Simulation summary

At the PBEsol level, tetragonal TaBe<sub>12</sub> in No. 139 shows a density of states within about 0.4 eV of the Fermi level of 0.184 states/eV per atom.

According to LDA, hexagonal CuTaS<sub>2</sub> in No. 186 has a density of states within about 0.2 eV of the Fermi level of 0.047 states/eV per atom.

At the PET-OMAD-S (machine-learned potential) level, tetragonal AlAgCs<sub>2</sub>I<sub>6</sub> in No. 123 shows an elastic constant C44 of 4.78 GPa.

At the MACE-MPA-0 (machine-learned potential) level, Mg3Zn4O7 in R3m (R3m order with 14% unlike pairs) shows an energy relative to the R3m order with 29% unlike pairs of 3.278 meV/atom.